Computed values

According to r²SCAN on HSE06 geometries, Mn_Si in 3C-SiC (3C polytype, charge -1, spin 2, about Cs symmetry, nucleus: C with 3 Si at 1.82 to 1.86 Å and 1 Mn at 2.01 Å, 2.01 Å from the atom with the most spin, mean of 2 alike) (remark: in a test radical the isotropic part was over 25% off the all-electron value) has an isotropic ¹³C hyperfine coupling a of -7.82 MHz and an axial ¹³C hyperfine coupling b (A∥ = a + 2b) of -1.22 MHz. At the DFT (r2SCAN) level, an O atom (bonded to 2 In and 2 Zn; 3.41 Å from the defect) (the lower in shift of 2 such) at an O vacancy (charge +2; the missing O was bonded to 1 In, 1 Ga and 2 Zn; nearest metals Zn at 2.6 Å, In at 2.6 Å, Ga at 2.7 Å, Zn at 2.8 Å and Ga at 3.2 Å) in a-InGaZnO (In:Ga:Zn = 1:1:4) (remark: not checked against measurements; a learned potential made the glass; without the cell's charged background, about 0.2 eV higher per unit of positive charge; with the core hole its sign may differ) shows an initial-state O 1s binding-energy shift (relative to its element's mean in the defect-free film) of -0.33 eV and an initial-state O 1s binding-energy shift (relative to the same atom without the defect) of -0.32 eV. At the PBEsol on r²SCAN geometries level, a single interstitial Sn atom in a-Ru70Ta30 (initial guess: largest voids, structure relaxed, mean across sites) (remark: the same calculation in r2SCAN missed its lab check; a learned potential made the glass; single hops understate the barrier to diffusion) shows a barrier of the easiest single hop of 1.91 eV. According to harmonic transition-state theory on optB88-vdW//rev-vdW-DF2, the reaction Mo(PhEt)2* → Mo(cyclo[C(CHCH3)CHCHCHCHCH])(PhEt)* + H* on Mo(110) precovered with 9.1 CO per nm² (1.75 nm² cell, PhEt: ethylbenzene) (remark: the same calculation in rev-vdW-DF2 missed its lab check on clean surfaces' barriers; any barrier to entering the layer is left out; may be too fast, as any rise to the separated fragments isn't counted) has a log10 of the reaction probability per collision from the gas (300 °C, if the layer doesn't block it) of 0.0. According to optB88-vdW//rev-vdW-DF2, Cl adatom on Al/Ru-terminated RuAl(110) (remark: the same calculation in rev-vdW-DF2 missed its lab check on binding energies) has a harmonic free energy of adsorption at 10 Pa (200 °C) of -2.64 eV, a harmonic free energy of adsorption at 10 Pa (300 °C) of -2.43 eV and a harmonic free energy of adsorption at 10 Pa (400 °C) of -2.22 eV. At the DFT (r2SCAN) level, In on Hf's site next to Lu on Hf's site in monoclinic HfO2 (P21/c) (net spin 1 μB at charge -1 and 0 μB at charge -2, in a metastable form at charge -2) (remark: one charge is never the lowest (negative U); the pair isn't bound at some charges; this method missed its lab check) shows a transition level above valence band (-1/-2) of 0.36 eV and a transition level below conduction band (-1/-2) of 4.22 eV. According to r²SCAN+rVV10, C/O co-substituted wurtzite-type AlN with anion fractions x_C = 4.17% and x_O = 4.17% (free of stress, Al48C2N44O2 per cell, coherent 180° polarization switching through the hexagonal layered form) (remark: this method missed its lab check; real films switch at far lower fields) has an intrinsic coercive field from the path's steepest slope (forward) of 27.6 MV/cm and an intrinsic coercive field from the path's steepest slope (backward) of 27.6 MV/cm. According to harmonic transition-state theory on RPBE//rev-vdW-DF2, HCOOH(ads) → CHOH(ads) + O(ads) on MeCp-covered Ir(111) (1.9 MeCp/nm²) (1.61 nm² surface supercell) has a log10 of the backward rate constant in s⁻¹ (300 °C, per site at unit coverages) of 7.3.